Computed values

* MoP2 [C2/m]: LDA (VWN) electronic density of states near the Fermi level (within about 0.2 eV) 0.249 states/eV per atom